Relaxed structures from a DFT study of a free-standing (001) film of 6 cation layers cut from antipolar orthorhombic (Pbca) Hf0.5Zr0.5O2; indexed on a 10.0 × 5.2 × 5.1 Å cell, Hf and Zr in alternate planes, bare, doped with 1 Ge for Hf per 53 Å² cell

They can include metastable forms, forms that only their symmetry keeps from distorting, and reference structures, such as a clean host or a free molecule. Many lattices were held, and may come from another functional. Learned potentials proposed many of the starting structures, and made any amorphous part.

A film (1 Ge, 11 Hf, 48 O and 12 Zr atoms), relaxed in r2SCAN+rVV10:
72
Lattice="5.238 0 0 0 10.0239 0 0 0 29.2" pbc="T T F"
O 4.118 0.024 7.006
O 1.436 5.06 7.012
O 1.725 1.939 7.659
O 4.355 3.102 7.757
Zr 2.487 3.696 8.139
Hf 5.139 1.339 8.181
Zr 2.921 9.027 8.202
Hf 0.304 6.074 8.268
O 4.483 7.872 8.725
O 1.86 7.208 8.795
O 3.845 5.273 9.307
O 1.229 9.841 9.28
O 3.758 0.289 9.506
O 1.151 4.775 9.525
O 0.464 2.083 10.184
O 3.056 2.943 10.206
Hf 2.265 1.165 10.73
Zr 4.87 3.847 10.707
Hf 2.394 6.187 10.662
Zr 5.012 8.855 10.651
O 0.572 7.094 11.269
O 3.194 7.949 11.26
O 3.887 0.247 11.948
O 3.781 5.277 11.949
O 1.155 9.796 11.93
O 1.275 4.799 11.964
O 1.854 2.075 12.659
O 4.475 2.937 12.663
Hf 0.05 1.153 13.242
Zr 2.676 3.851 13.24
Hf 0.105 6.164 13.181
Zr 2.723 8.876 13.21
O 1.894 7.081 13.755
O 4.526 7.945 13.78
O 3.755 0.278 14.464
O 1.144 4.799 14.489
O 3.903 5.258 14.494
O 1.246 9.829 14.468
O 0.521 2.133 15.16
O 3.145 2.964 15.23
Hf 2.362 6.174 15.664
Zr 4.95 8.865 15.742
Hf 2.306 1.187 15.754
Zr 4.956 3.878 15.81
O 3.072 8.015 16.146
O 0.582 7.095 16.275
O 3.872 0.35 16.945
O 1.278 4.854 16.995
O 1.131 9.874 16.985
O 3.758 5.303 17.077
O 1.84 2.149 17.733
O 4.511 2.99 17.892
Hf 0.128 6.248 18.208
Zr 2.735 8.907 18.154
Hf 0.027 1.113 18.319
Zr 2.628 3.92 18.341
O 4.464 7.998 18.362
O 1.709 7.347 19.077
O 3.745 0.294 19.477
O 1.096 4.766 19.488
O 1.278 9.806 19.494
O 3.891 5.501 19.678
O 0.537 2.007 20.345
O 3.127 2.991 20.31
Hf 2.334 1.098 20.63
Zr 4.974 3.814 20.589
Zr 1.156 8.218 20.976
Ge 3.667 6.225 21.368
O 4.544 7.739 21.386
O 2.049 6.619 21.789
O 1.979 9.753 21.981
O 4.501 4.915 22.194

A film (1 Ge, 11 Hf, 48 O and 12 Zr atoms), relaxed in r2SCAN+rVV10:
72
Lattice="5.238 0 0 0 10.0239 0 0 0 29" pbc="T T F"
O 1.616 5.035 6.989
O 4.294 10.022 6.983
O 1.905 1.914 7.641
O 4.532 3.077 7.721
Zr 2.669 3.672 8.116
Hf 0.078 1.317 8.156
Hf 0.482 6.047 8.244
Zr 3.1 9.002 8.181
O 4.662 7.846 8.703
O 2.036 7.183 8.775
O 4.025 5.248 9.283
O 1.407 9.816 9.256
O 3.939 0.264 9.485
O 1.331 4.752 9.503
O 0.64 2.062 10.154
O 3.239 2.922 10.181
Hf 2.572 6.162 10.64
Zr 5.193 8.831 10.627
Hf 2.44 1.145 10.7
Zr 5.053 3.828 10.692
O 3.376 7.926 11.234
O 0.757 7.08 11.263
O 4.064 0.226 11.935
O 1.447 4.786 11.944
O 3.961 5.258 11.925
O 1.336 9.77 11.906
O 2.026 2.052 12.608
O 4.659 2.913 12.65
Hf 0.244 1.123 13.214
Zr 2.846 3.83 13.21
Hf 0.281 6.155 13.177
Zr 2.909 8.851 13.177
O 2.081 7.072 13.76
O 4.69 7.927 13.769
O 3.954 0.231 14.485
O 1.331 4.783 14.469
O 4.065 5.237 14.46
O 1.443 9.777 14.459
O 0.707 2.065 15.09
O 3.296 2.902 15.15
Zr 5.126 3.806 15.687
Hf 2.529 6.196 15.678
Hf 2.484 1.096 15.761
Zr 5.114 8.873 15.755
O 0.714 7.045 16.179
O 3.332 7.931 16.292
O 3.991 0.234 17.049
O 1.473 4.722 17.019
O 3.906 5.191 17.002
O 1.295 9.851 17.023
O 1.96 2.187 17.583
O 4.495 2.895 17.588
Ge 2.851 3.743 17.794
Zr 0.207 6.225 18.129
Hf 0.152 1.195 18.342
Zr 2.877 8.894 18.404
O 2.092 6.976 18.624
O 4.755 8.01 18.679
O 3.017 4.33 19.442
O 1.281 9.81 19.497
O 3.828 0.461 19.619
O 0.491 5.243 19.843
O 0.676 2.333 20.084
Hf 2.23 6.359 20.642
O 3.172 8.187 20.69
Zr 5.11 8.843 20.836
Hf 2.066 1.144 20.907
Zr 4.373 3.868 20.856
O 0.744 7.265 21.524
O 3.367 2.4 21.689
O 3.483 5.336 21.785
O 0.806 0.162 22.017

A film (1 Ge, 11 Hf, 48 O and 12 Zr atoms), relaxed in r2SCAN+rVV10:
72
Lattice="5.238 0 0 0 10.0239 0 0 0 29" pbc="T T F"
O 4.308 0.029 6.983
O 1.621 5.067 6.985
O 1.915 1.945 7.633
O 4.541 3.108 7.727
Zr 2.675 3.703 8.112
Hf 0.091 1.347 8.156
Hf 0.49 6.084 8.239
Zr 3.11 9.037 8.182
O 4.67 7.881 8.71
O 2.046 7.218 8.767
O 4.032 5.282 9.273
O 1.417 9.85 9.262
O 3.947 0.3 9.485
O 1.339 4.789 9.499
O 0.652 2.096 10.153
O 3.242 2.956 10.178
Hf 2.582 6.199 10.63
Zr 5.2 8.87 10.635
Hf 2.452 1.177 10.71
Zr 5.057 3.858 10.678
O 3.381 7.957 11.24
O 0.772 7.116 11.261
O 4.071 0.26 11.93
O 1.46 4.822 11.945
O 3.972 5.296 11.915
O 1.342 9.808 11.913
O 2.036 2.091 12.624
O 4.668 2.954 12.625
Hf 0.239 1.171 13.218
Zr 2.869 3.875 13.206
Hf 0.298 6.172 13.167
Zr 2.907 8.87 13.183
O 4.716 7.956 13.742
O 2.057 7.116 13.805
O 3.959 0.259 14.457
O 1.342 4.817 14.489
O 4.069 5.294 14.465
O 1.453 9.83 14.452
O 0.698 2.109 15.118
O 3.324 2.949 15.112
Hf 2.514 1.196 15.687
Hf 2.505 6.162 15.744
Zr 5.165 8.819 15.689
Zr 5.117 3.919 15.754
O 3.329 7.989 16.174
O 0.74 7.112 16.34
O 4.092 0.319 17.013
O 3.931 5.243 17.028
O 1.313 9.867 17.002
O 1.388 4.826 17.05
O 1.889 2.138 17.533
O 4.607 2.851 17.599
Ge 0.247 1.289 17.774
Zr 2.845 8.814 18.148
Zr 2.779 3.836 18.339
Hf 0.26 6.144 18.404
O 4.704 8.048 18.638
O 2.112 7.058 18.73
O 0.406 0.751 19.433
O 3.911 5.259 19.507
O 1.224 4.599 19.611
O 3.093 9.829 19.843
O 3.257 2.681 20.106
O 0.546 6.819 20.745
Zr 4.856 8.663 20.705
Hf 1.757 1.171 20.812
Hf 2.47 6.194 20.795
Zr 4.67 3.886 20.965
O 3.337 7.768 21.527
O 0.75 2.623 21.693
O 0.885 9.734 21.785
O 3.354 4.863 22.017

A film (1 Ge, 11 Hf, 48 O and 12 Zr atoms), relaxed in r2SCAN+rVV10:
72
Lattice="5.238 0 0 0 10.0239 0 0 0 28.9" pbc="T T F"
O 1.478 5.039 6.996
O 4.157 10.021 7.001
O 1.767 1.915 7.644
O 4.394 3.078 7.726
Zr 2.532 3.673 8.121
Hf 5.181 1.32 8.167
Zr 2.964 9.004 8.2
Hf 0.346 6.052 8.252
O 4.525 7.849 8.728
O 1.9 7.187 8.785
O 3.888 5.25 9.284
O 1.271 9.818 9.272
O 3.805 0.266 9.508
O 1.195 4.759 9.511
O 0.506 2.066 10.154
O 3.102 2.922 10.181
Hf 2.439 6.168 10.647
Zr 5.052 8.841 10.649
Hf 2.3 1.149 10.712
Zr 4.914 3.83 10.692
O 0.625 7.09 11.279
O 3.239 7.928 11.263
O 3.827 5.26 11.922
O 1.195 9.776 11.921
O 3.924 0.229 11.977
O 1.315 4.793 11.952
O 1.885 2.056 12.603
O 4.521 2.914 12.635
Hf 0.114 1.139 13.245
Zr 2.718 3.82 13.213
Hf 0.147 6.158 13.173
Zr 2.765 8.868 13.204
O 1.92 7.099 13.801
O 4.533 7.916 13.813
O 3.923 5.246 14.443
O 1.192 4.799 14.473
O 1.313 9.79 14.46
O 3.827 0.245 14.567
O 0.61 2.113 15.073
O 3.188 2.906 15.137
Zr 4.98 3.838 15.727
Hf 2.399 6.124 15.676
Hf 2.324 1.144 15.808
Zr 4.986 8.867 15.754
O 0.603 7.088 16.284
O 3.139 7.94 16.354
O 0.991 9.948 16.924
O 1.323 4.802 17
O 3.832 5.257 16.981
O 3.711 0.119 17.258
O 1.914 2.152 17.615
O 4.549 2.868 17.591
Ge 2.932 8.651 18.096
Hf 0.275 6.217 18.183
Zr 2.759 3.848 18.282
Zr 0.123 1.184 18.377
O 2.04 7.202 18.737
O 4.574 8.011 18.691
O 1.78 9.702 19.245
O 4.089 5.311 19.411
O 1.389 4.872 19.601
O 4.316 0.319 19.981
O 0.914 2.227 20.137
O 3.478 2.834 20.08
Hf 2.471 0.983 20.597
Zr 4.989 4 20.691
Hf 2.786 6.349 20.789
Zr 0.204 8.677 20.782
O 0.955 6.886 21.278
O 3.652 8.015 21.325
O 1.35 9.984 21.832
O 3.759 4.958 21.904

A film (1 Ge, 11 Hf, 48 O and 12 Zr atoms), relaxed in r2SCAN+rVV10:
72
Lattice="5.238 0 0 0 10.0239 0 0 0 28.9" pbc="T T F"
O 4.15 0.02 6.992
O 1.47 5.064 7.011
O 1.76 1.939 7.645
O 4.387 3.103 7.731
Zr 2.524 3.694 8.13
Hf 5.172 1.341 8.164
Zr 2.955 9.026 8.191
Hf 0.337 6.073 8.266
O 4.516 7.869 8.717
O 1.887 7.209 8.804
O 3.879 5.274 9.3
O 1.261 9.841 9.262
O 3.794 0.286 9.493
O 1.187 4.779 9.532
O 0.497 2.088 10.157
O 3.092 2.945 10.179
Zr 5.053 8.852 10.639
Hf 2.297 1.169 10.71
Zr 4.9 3.849 10.699
Hf 2.422 6.18 10.663
O 0.618 7.106 11.3
O 3.232 7.941 11.254
O 3.923 0.245 11.936
O 3.815 5.283 11.943
O 1.192 9.799 11.906
O 1.301 4.808 11.998
O 1.881 2.083 12.614
O 4.508 2.94 12.621
Hf 0.094 1.173 13.217
Zr 2.723 3.852 13.247
Hf 0.139 6.144 13.212
Zr 2.756 8.854 13.171
O 1.893 7.11 13.845
O 4.541 7.924 13.781
O 1.296 9.812 14.427
O 3.803 0.229 14.458
O 3.922 5.27 14.484
O 1.193 4.787 14.589
O 0.567 2.095 15.111
O 3.211 2.886 15.093
Hf 2.348 1.159 15.721
Hf 2.357 6.15 15.748
Zr 5.015 8.896 15.677
Zr 4.934 3.852 15.832
O 3.212 7.927 16.284
O 0.548 7.084 16.37
O 3.931 0.242 16.982
O 3.585 5.088 16.95
O 1.211 9.809 16.963
O 1.094 4.905 17.295
O 1.905 2.158 17.55
O 4.506 2.861 17.665
Ge 0.314 6.393 18.112
Zr 2.904 8.826 18.201
Hf 0.147 1.158 18.265
Zr 2.72 3.82 18.389
O 4.693 7.879 18.695
O 1.949 7.033 18.754
O 4.376 5.391 19.28
O 1.457 9.773 19.397
O 4.001 0.217 19.583
O 0.852 2.208 20.01
O 1.687 4.722 20.003
O 3.496 2.82 20.202
Hf 2.364 1.069 20.632
Zr 5.076 4.067 20.653
Hf 2.795 6.364 20.755
Zr 0.201 8.704 20.837
O 3.571 8.159 21.182
O 1.04 7.033 21.394
O 1.203 0.113 21.908
O 3.924 5.103 21.851

A film (1 Ge, 11 Hf, 48 O and 12 Zr atoms), relaxed in r2SCAN+rVV10:
72
Lattice="5.238 0 0 0 10.0239 0 0 0 29" pbc="T T F"
O 1.611 5.028 6.988
O 4.289 10.016 6.982
O 1.901 1.907 7.642
O 4.528 3.072 7.723
Zr 2.664 3.666 8.116
Hf 0.074 1.31 8.156
Hf 0.478 6.041 8.243
Zr 3.095 8.995 8.179
O 4.657 7.839 8.701
O 2.031 7.177 8.773
O 4.02 5.242 9.283
O 1.401 9.809 9.254
O 3.933 0.258 9.483
O 1.326 4.746 9.502
O 0.634 2.054 10.154
O 3.233 2.916 10.182
Hf 2.567 6.155 10.639
Zr 5.187 8.823 10.626
Hf 2.435 1.138 10.698
Zr 5.047 3.821 10.69
O 3.369 7.919 11.231
O 0.751 7.072 11.261
O 4.058 0.219 11.932
O 1.441 4.778 11.942
O 3.955 5.251 11.925
O 1.331 9.762 11.903
O 2.021 2.043 12.608
O 4.654 2.907 12.649
Hf 0.238 1.115 13.211
Zr 2.84 3.821 13.207
Hf 0.277 6.147 13.176
Zr 2.904 8.843 13.175
O 2.077 7.062 13.753
O 4.687 7.921 13.762
O 3.949 0.226 14.481
O 1.325 4.773 14.466
O 4.06 5.229 14.462
O 1.436 9.77 14.455
O 0.7 2.057 15.089
O 3.292 2.897 15.149
Zr 5.121 3.797 15.685
Hf 2.528 6.19 15.671
Hf 2.478 1.088 15.758
Zr 5.108 8.864 15.752
O 0.701 7.029 16.165
O 3.319 7.929 16.27
O 3.976 0.221 17.042
O 1.467 4.723 17.015
O 3.908 5.201 17.014
O 1.295 9.833 17.017
O 1.963 2.188 17.57
O 4.489 2.901 17.59
Ge 2.845 3.745 17.794
Hf 0.222 6.216 18.096
Zr 0.145 1.183 18.344
Zr 2.872 8.869 18.398
O 2.078 6.955 18.598
O 4.748 7.985 18.648
O 2.982 4.313 19.45
O 1.28 9.779 19.502
O 3.815 0.425 19.63
O 0.455 5.224 19.805
O 0.677 2.311 20.102
Hf 2.22 6.316 20.617
O 3.171 8.136 20.666
Zr 4.365 3.853 20.849
Zr 5.106 8.803 20.825
Hf 2.06 1.11 20.919
O 0.74 7.223 21.507
O 3.363 2.377 21.679
O 3.469 5.31 21.782
O 0.796 0.117 22.018

A film (1 Ge, 11 Hf, 48 O and 12 Zr atoms), relaxed in r2SCAN+rVV10:
72
Lattice="5.238 0 0 0 10.0239 0 0 0 28.9" pbc="T T F"
O 1.584 5.023 7.005
O 4.265 10.003 7.013
O 1.872 1.895 7.649
O 4.503 3.056 7.745
Zr 2.637 3.653 8.128
Hf 0.052 1.298 8.181
Zr 3.075 8.983 8.21
Hf 0.458 6.033 8.266
O 4.639 7.83 8.737
O 2.016 7.168 8.798
O 3.994 5.23 9.29
O 1.383 9.797 9.279
O 3.914 0.238 9.526
O 1.304 4.735 9.519
O 0.611 2.037 10.17
O 3.2 2.897 10.182
Hf 2.406 1.125 10.728
Zr 5.011 3.802 10.693
Hf 2.553 6.148 10.658
Zr 5.17 8.814 10.656
O 0.742 7.06 11.275
O 3.375 7.896 11.294
O 3.941 5.238 11.927
O 1.305 9.745 11.929
O 4.018 0.211 11.996
O 1.422 4.758 11.955
O 1.991 2.017 12.633
O 4.606 2.888 12.622
Hf 0.197 1.121 13.25
Zr 2.812 3.807 13.234
Hf 0.265 6.114 13.171
Zr 2.893 8.853 13.227
O 2.08 7.071 13.746
O 4.725 7.903 13.862
O 4.03 5.229 14.442
O 1.304 4.823 14.485
O 1.413 9.722 14.457
O 4.019 0.125 14.63
O 0.632 2.141 15.028
O 3.244 2.884 15.136
Ge 5.138 8.757 15.543
Zr 5.044 3.851 15.741
Hf 2.505 6.246 15.663
Zr 2.34 1.128 15.785
O 0.767 7.253 16.225
O 3.479 8.059 16.252
O 0.77 9.861 16.808
O 3.875 5.322 16.945
O 1.351 4.893 16.953
O 3.566 0.468 17.27
O 1.711 2.193 17.579
O 4.482 2.982 17.639
Zr 2.681 3.857 18.224
Hf 0.23 6.177 18.192
Hf 5.209 1.177 18.287
Zr 2.954 8.801 18.256
O 2.029 7.07 18.743
O 4.696 7.927 18.798
O 1.364 9.803 19.306
O 3.959 5.289 19.396
O 1.234 4.798 19.596
O 3.93 0.173 19.769
O 3.226 2.816 20.077
O 0.594 2.167 20.156
Hf 2.183 1.027 20.62
Zr 4.791 3.96 20.668
Hf 2.596 6.294 20.758
Zr 0.023 8.659 20.81
O 3.419 8.009 21.235
O 0.778 6.885 21.276
O 3.582 4.924 21.895
O 1.121 10.007 21.893

A film (1 Ge, 11 Hf, 48 O and 12 Zr atoms), relaxed in r2SCAN+rVV10:
72
Lattice="5.238 0 0 0 10.0239 0 0 0 28.9" pbc="T T F"
O 4.163 0.049 6.993
O 1.59 5.141 7.007
O 1.795 2.014 7.582
O 4.455 3.132 7.701
Hf 5.23 1.357 8.122
Zr 2.603 3.724 8.096
Zr 3.05 9.024 8.222
Hf 0.445 6.092 8.294
O 4.637 7.865 8.685
O 1.985 7.23 8.899
O 1.309 9.894 9.11
O 4 5.271 9.322
O 1.292 4.755 9.521
O 3.868 0.25 9.567
O 0.564 2.087 10.08
O 3.189 2.947 10.189
Hf 2.288 1.2 10.644
Zr 0.042 8.808 10.61
Zr 5 3.831 10.694
Hf 2.558 6.139 10.692
O 0.764 7.015 11.305
O 3.526 7.804 11.307
O 1.694 9.533 11.605
O 1.377 4.708 11.973
O 3.904 5.144 11.966
O 4.473 0.15 12.076
O 1.766 1.922 12.601
O 4.498 2.749 12.698
Zr 2.907 8.857 13.107
Zr 2.742 3.737 13.234
Hf 0.215 6.132 13.172
Ge 0.115 1.225 13.355
O 1.991 7.119 13.798
O 4.615 7.849 13.844
O 1.248 9.879 14.25
O 3.828 0.28 14.426
O 3.948 5.197 14.437
O 1.225 4.791 14.479
O 0.558 2.084 15.021
O 3.17 2.909 15.168
Zr 5.058 8.85 15.646
Hf 2.361 1.12 15.677
Zr 4.988 3.864 15.736
Hf 2.437 6.173 15.668
O 0.654 7.089 16.3
O 3.253 7.958 16.259
O 1.228 9.806 16.888
O 3.939 0.272 16.954
O 1.32 4.78 16.994
O 3.832 5.262 16.967
O 1.871 2.095 17.578
O 4.511 2.928 17.652
Hf 0.085 1.164 18.234
Hf 0.229 6.18 18.197
Zr 2.858 8.856 18.19
Zr 2.695 3.832 18.258
O 4.662 7.953 18.72
O 2.026 7.099 18.75
O 3.96 5.292 19.405
O 1.328 9.789 19.357
O 3.871 0.254 19.598
O 1.256 4.823 19.64
O 0.623 2.19 20.092
O 3.231 2.85 20.175
Hf 2.176 1.053 20.629
Zr 4.796 4.005 20.703
Hf 2.587 6.348 20.739
Zr 5.23 8.699 20.766
O 3.374 8.107 21.18
O 0.759 6.946 21.251
O 1.046 0.044 21.884
O 3.609 5.022 21.907
